Calculated properties

According to HSE06, O on N's site in c-Zr3N4 in I-43d has a (+/0) defect level above the top of the valence band of 1.56 eV and a (+/0) defect level below the bottom of the conduction band of 0.00 eV. According to r2SCAN with HSE06 band edges, F on the O site in LiC2O2 in C2/m, No. 12 (4i site at (0.19, 0, 0.13)) has a (+/0) defect level above the top of the valence band of 1.95 eV, a (+/0) defect level below the bottom of the conduction band of 1.75 eV, a (0/-) defect level above the top of the valence band of 2.32 eV and a (0/-) defect level below the bottom of the conduction band of 1.38 eV. According to HSE06, the Ag vacancy in C6H6AgNO3S in P21/c, No. 14 (remark: further charges may be stable) has a (0/-) defect level above the top of the valence band of 0.95 eV and a (0/-) defect level below the bottom of the conduction band of 3.27 eV. At the HSE06 level, Si on the Ga site in GaAl3N4 in P-43m, No. 215 shows a (+/0) defect level above the top of the valence band of 4.53 eV and a (+/0) defect level below the bottom of the conduction band of 0.10 eV. At the HSE06 level, the Ag vacancy in AgGaTeSe in Cc, No. 9 shows a (0/-) defect level above the top of the valence band of 0.03 eV and a (0/-) defect level below the bottom of the conduction band of 1.26 eV. According to r2SCAN with HSE06 band edges, the Se vacancy in AgScSe2 in P-3m1, No. 164 (remark: further charges may be stable) has a (2+/0) defect level above the top of the valence band of 0.43 eV and a (2+/0) defect level below the bottom of the conduction band of 1.09 eV. At the PBE0 level, Ga on Zn's site next to a vacancy of O in wurtzite ZnO in P63mc shows a (3+/+) defect level above the top of the valence band of 1.63 eV. According to r2SCAN with HSE06 band edges, Li on the Sr site in SrSnO3 in Imma, No. 74 (remark: The perfect crystal gains by a distortion that a defect or a carrier set off in another calculation, so it is probably unstable at 0 K, and these numbers are for the undistorted form) has a (0/-) defect level above the top of the valence band of 0.97 eV and a (0/-) defect level below the bottom of the conduction band of 2.50 eV. According to r2SCAN with HSE06 band edges, Si on the Ga site in Ba2GaNbO6 in Fm-3m, No. 225 (remark: further charges may be stable) has a (+/0) defect level above the top of the valence band of 4.06 eV and a (+/0) defect level below the bottom of the conduction band of 0.75 eV. At the HSE06 level, C on the O site in β-SbO2 (8f site at (0.19, 0.45, 0.68)) (remark: further charges may be stable) shows a (4+/3+) defect level above the top of the valence band of 0.34 eV, a (4+/3+) defect level below the bottom of the conduction band of 3.18 eV, a (3+/2+) defect level above the top of the valence band of 0.35 eV, a (3+/2+) defect level below the bottom of the conduction band of 3.16 eV, a (2+/-) defect level above the top of the valence band of 1.74 eV and a (2+/-) defect level below the bottom of the conduction band of 1.77 eV. According to HSE06, the Sn-Ba pair (Sn_Hf–Ba_Hf) in m-HfO2 has a (-/2-) defect level above the top of the valence band of 1.71 eV and a (-/2-) defect level below the bottom of the conduction band of 3.97 eV. At the DD-RSH-CAM level, Li on the Zn site in CdZnSe2 in P3m1, No. 156 shows a (0/-) defect level above the top of the valence band of 0.11 eV and a (0/-) defect level below the bottom of the conduction band of 2.20 eV. According to r2SCAN+rVV10 with HSE06 band edges, Li on the Zn site in kesterite Ag2ZnSnTe4 has a (0/-) defect level above the top of the valence band of 0.04 eV and a (0/-) defect level below the bottom of the conduction band of 0.84 eV. According to r2SCAN+rVV10 with HSE06 band edges, N on the Te site in InSiTe in R-3m, No. 166 has a (0/-) defect level above the top of the valence band of 0.03 eV and a (0/-) defect level below the bottom of the conduction band of 0.87 eV. According to DD-RSH-CAM, the O vacancy in Ca2Al2Sn2O9 in Pbcn, No. 60 (8d site (0.01, 0.23, 0.93)) (remark: further charges may be stable) has a (2+/0) defect level above the top of the valence band of 4.56 eV and a (2+/0) defect level below the bottom of the conduction band of 2.10 eV. At the r2SCAN with HSE06 band edges level, C on the O site in BaAl4O7 in Pmn21, No. 31 (Wyckoff site 4b, x = 0.22, y = 0.86, z = 0.33) shows a (4+/3+) defect level above the top of the valence band of 1.99 eV, a (4+/3+) defect level below the bottom of the conduction band of 4.07 eV, a (-/2-) defect level above the top of the valence band of 4.42 eV and a (-/2-) defect level below the bottom of the conduction band of 1.64 eV. According to HSE06, Nb on Mo's site in LiInMo3O8 in P3m1 has a (+/0) defect level above the top of the valence band of 0.84 eV, a (+/0) defect level below the bottom of the conduction band of 1.84 eV, a (0/-) defect level above the top of the valence band of 1.57 eV and a (0/-) defect level below the bottom of the conduction band of 1.11 eV. At the DD-RSH-CAM level, Sb vacancy in ZnSiSb2 in I-42d shows a (-/2-) defect level above the top of the valence band of 0.87 eV and a (-/2-) defect level below the bottom of the conduction band of 0.22 eV. At the DD-RSH-CAM level, interstitial H in BiInS3 in P21/m, No. 11 shows a (+/-) defect level above the top of the valence band of 1.79 eV and a (+/-) defect level below the bottom of the conduction band of 0.29 eV. According to r2SCAN, Ca on Y's site next to a vacancy of O in cubic Y2O3 in Ia-3 (remark: at or just beyond a band edge in HSE06) has a (-/2-) defect level above the top of the valence band of 4.88 eV. According to HSE06, the Zr-Zr pair (Zr_Al–Zr_Al) in AlN has a (-/2-) defect level above the top of the valence band of 5.49 eV and a (-/2-) defect level below the bottom of the conduction band of 0.10 eV. At the DD-RSH-CAM level, antisite Al on the Y sublattice in Ba2YAlSe5 in P-1, No. 2 (remark: further charges may be stable) shows a (2+/0) defect level above the top of the valence band of 0.39 eV and a (2+/0) defect level below the bottom of the conduction band of 2.64 eV. At the r2SCAN with HSE06 band edges level, the Sc vacancy in YSc5N6 in C2/m, No. 12 (Wyckoff position 4g (0, 0.33, 0)) shows a (3+/3-) defect level above the top of the valence band of 0.22 eV and a (3+/3-) defect level below the bottom of the conduction band of 0.73 eV. At the r2SCAN+rVV10 with HSE06 band edges level, N on the S site in rhombohedral MoS2 (3a (0, 0, 0.25)) shows a (0/-) defect level above the top of the valence band of 0.15 eV and a (0/-) defect level below the bottom of the conduction band of 1.27 eV. At the r2SCAN with HSE06 band edges level, O on the P site in Mg2ZnP2 in P3m1, No. 156 (on the 1c lattice site with fractional coordinates 2/3, 1/3, 0.13) shows a (+/-) defect level above the top of the valence band of 1.53 eV and a (+/-) defect level below the bottom of the conduction band of 0.12 eV. At the HSE06 level, interstitial Mg in K2MgH4 in I4/mmm (remark: further charges may be stable) shows a (2+/+) defect level above the top of the valence band of 2.97 eV, a (2+/+) defect level below the bottom of the conduction band of 1.54 eV, a (+/0) defect level above the top of the valence band of 3.14 eV and a (+/0) defect level below the bottom of the conduction band of 1.37 eV. According to r2SCAN with HSE06 band edges, Te on Sb's site in NbFeSb in F-43m has a (+/0) defect level above the top of the valence band of 1.26 eV and a (+/0) defect level below the bottom of the conduction band of 0.00 eV. At the r2SCAN with HSE06 band edges level, Sr on Ag's site in AgCu3O2 in R-3m (remark: further charges may be stable) shows a (+/0) defect level above the top of the valence band of 1.78 eV and a (+/0) defect level below the bottom of the conduction band of 0.17 eV. According to HSE06, interstitial Ti in Ca2Ti3O8 in C2/m has a (4+/3+) defect level above the top of the valence band of 3.41 eV and a (4+/3+) defect level below the bottom of the conduction band of 1.00 eV. According to r2SCAN+rVV10 with HSE06 band edges, antisite Th on the Sr sublattice in Rb2SrThS4 in P2/m, No. 10 (remark: further charges may be stable) has a (2+/+) defect level above the top of the valence band of 2.55 eV and a (2+/+) defect level below the bottom of the conduction band of 0.65 eV. At the HSE06 level, Cl on the O site in Dy(IO3)3 in P21/c, No. 14 (4e (0.37, 0.66, 0.05)) (remark: 4f levels left out) shows a (+/0) defect level above the top of the valence band of 2.07 eV, a (+/0) defect level below the bottom of the conduction band of 2.83 eV, a (0/-) defect level above the top of the valence band of 3.16 eV and a (0/-) defect level below the bottom of the conduction band of 1.75 eV. At the HSE06 level, interstitial Cu in La3Cu3Bi4 in I-43d shows a (+/0) defect level above the top of the valence band of 0.54 eV and a (+/0) defect level below the bottom of the conduction band of 0.00 eV.